Calculated properties

Hf2ZrN [P63/mmc]
functional: r2SCAN meta-GGA
volumetric mass density: 10.96 g/cm^3
atomization energy per atom: 6.76 eV/atom
total DOS at the Fermi energy: 0.83 per eV per atom

BaSi2O2N2 [P2_1, No. 4]
functional: r2SCAN meta-GGA
volumetric mass density: 4.39 g/cm^3
atomization energy per atom: 6.09 eV/atom

NaCuFe2S4 [Pc, No. 7]
functional: r2SCAN meta-GGA
volumetric mass density: 3.35 g/cm^3
decomposition energy ΔE_d (compound minus competing phases): 21 meV/atom
atomization energy per atom: 3.97 eV/atom

manganese [Cmcm, No. 63]
functional: r2SCAN meta-GGA
volumetric mass density: 6.21 g/cm^3
atomization energy per atom: 3.23 eV/atom
total DOS at the Fermi energy: 0.723 per eV per atom
experiment: Mn (I-43m): cohesive energy = 283.3 kJ/mol; Mn (cubic allotrope): density = 7.26 g/cm³